rev-vdW-DF2 run on bare wurtzite ZnO(101̄0), ordered monolayer of C6H6O (R-OH → RO* + H*, R = phenyl, H* on a surface anion), 2.39 molecules per nm², 2 per cell (remark: this kind of calculation missed its lab check; such changes were mostly too negative) finished: coating-induced vacuum level shift without band bending = -0.58 eV
r2SCAN+rVV10 on rev-vdW-DF2 geometries run on unpassivated (110) face of rutile-structured SnO₂, ordered monolayer of the carboxylic acid C12H22O2 (R-COOH → RCOO* + H*, R = undec-10-enyl, H* on a surface anion), 2.33 molecules per nm², 1 per cell (remark: this kind of calculation missed its lab check; sensitive to the slab's thickness; such changes were mostly too negative) finished: coating-induced vacuum level shift without band bending = -2.01 eV
rev-vdW-DF2 run on clean Al(111), ordered monolayer of the thiol C6H6S (R-SH → RS* + ½ H2, R = phenyl), 4.15 molecules per nm², 2 per cell (remark: this kind of calculation missed its lab check; such changes were mostly too negative; a thicker slab binds a little more weakly) finished: ΔΦ = -0.65 eV
rev-vdW-DF2 run on unmodified NiAl (110) surface, ordered monolayer of the thiol C11H25NS (R-SH → RS* + ½ H2, R = 11-aminoundecyl), 3.46 molecules per nm², 2 per cell (remark: this kind of calculation missed its lab check; such changes were mostly too negative) finished: ΔΦ = -1.81 eV
rev-vdW-DF2 run on unpassivated (110) face of rutile-structured TiO₂, ordered monolayer of the amine C12H27N (R-NH2 → RNH2*, R = dodecyl), 5.23 molecules per nm², 2 per cell (remark: this kind of calculation missed its lab check; sensitive to the slab's thickness; such changes were mostly too negative; not every molecule is bonded to the surface) finished: coating-induced vacuum level shift without band bending = -1.78 eV
optB88-vdW on rev-vdW-DF2 geometries run on clean Rh(111), ordered monolayer of the phosphonic acid C18H39O3P (R-PO(OH)2 → RPO3H* + ½ H2, R = octadecyl), 4.02 molecules per nm², 1 per cell (remark: this kind of calculation missed its lab check; such changes were mostly too negative; noisy by about 0.05 eV) finished: ΔΦ = -1.79 eV
r2SCAN+rVV10 on rev-vdW-DF2 geometries run on clean Ir(111), ordered monolayer of the carboxylic acid C12H24O3 (R-COOH → RCOO* + ½ H2, R = 11-hydroxyundecyl), 4.49 molecules per nm², 2 per cell (remark: this kind of calculation missed its lab check; such changes were mostly too negative) finished: ΔΦ = -2.33 eV
optB88-vdW on rev-vdW-DF2 geometries run on unmodified GaN (101̄0) surface, ordered monolayer of the sulfonic acid C10H5F17O3S (R-SO3H → RSO3* + H*, R = 1H,1H,2H,2H-perfluorodecyl, H* on a surface anion), 2.43 molecules per nm², 2 per cell (remark: this kind of calculation missed its lab check; such changes were mostly too negative) finished: coating-induced vacuum level shift without band bending = -0.08 eV
rev-vdW-DF2 run on unmodified RuAl (110) surface, ordered monolayer of the thiol C2H6S (R-SH → RS* + ½ H2, R = ethyl), 3.19 molecules per nm², 2 per cell (remark: this kind of calculation missed its lab check; r2SCAN+rVV10's magnetism here may be an artefact; such changes were mostly too negative) finished: ΔΦ = -1.07 eV
BEEF-vdW on rev-vdW-DF2 geometries run on clean Pt(111), ordered monolayer of the amine C18H39N (R-NH2 → RNH2*, R = octadecyl), 4.28 molecules per nm², 2 per cell (remark: this kind of calculation missed its lab check; such changes were mostly too negative) finished: ΔΦ = -3.35 eV
optB88-vdW on rev-vdW-DF2 geometries run on unmodified AlN (101̄0) surface, ordered monolayer of the thiol C6HF5S (R-SH → RS* + H*, R = pentafluorophenyl, H* on a surface anion), 4.32 molecules per nm², 2 per cell (remark: this kind of calculation missed its lab check; such changes were mostly too negative) finished: coating-induced vacuum level shift without band bending = 1.06 eV
rev-vdW-DF2 run on clean Ni(111), ordered monolayer of the carboxylic acid C13H10O2 (R-COOH → RCOO* + ½ H2, R = biphenyl-4-yl), 4.81 molecules per nm², 2 per cell (remark: this kind of calculation missed its lab check; such changes were mostly too negative) finished: ΔΦ = -1.77 eV